Calculated properties

r2SCAN predicts that wolframite InTaO4 in P2/c (+0.5% biaxial strain in the (001) plane) has a hole effective mass (harmonic mean over directions) of 2.006 m_0, an energy difference ΔE with respect to the unstrained lattice of 0.505 meV per atom and an average in-plane stress (σxx + σyy)/2 (tensile > 0) of 1.494 GPa.
r2SCAN+D3(BJ) gives Ge2S3H2 in R-3, no. 148 (remark: doubtful: two programs disagree under rev-vdW-DF2) a hole effective mass (harmonic mean over directions) of 6.759 m_0.
mTASK predicts that Ga2Si2S5O in Cm, no. 8 has a hole effective mass (harmonic mean over directions) of 0.696 m_0.
r2SCAN+D3(BJ) predicts that C18H8N4S2 in C2/m (remark: doubtful) has a hole effective mass (harmonic mean over directions) of 2.266 m_0.